(111)-oriented TiN with O on every N site of the next growth layer and H attached to one of every three such O atoms, surface Ti atom (bonded to 3 O, and to 2 F and Cl of the adsorbate; 1.2 Å above the adsorbate-free surface's top heavy atom) beside reacted ClF3 (split into Cl (on Ti), 2 × F (on Ti) and HF (with H from the slab, with no bond to the surface)), adsorption density 1.08 nm⁻² / PBEsol ΔSCF on r2SCAN+rVV10 geometries (remark: its lab check passed, but had no case like this; an idealized termination; other products may be lower) / Ti 2p3/2 core-level shift with respect to the substrate line: 1.78 eV
clean C54 TiSi2(001) surface, surface Ti atom (bonded to 8 Si, and to S of the adsorbate; level with the adsorbate-free surface's top heavy atom) beside intact adsorbed MeSH, adsorption density 0.64 nm⁻² / RPBE ΔSCF on r2SCAN+rVV10 geometries (remark: its lab check passed, but had no case like this; the thin slab distorts; the surface is metastable, as it has a lower form) / Ti 2p3/2 core-level shift with respect to the substrate line: 0.47 eV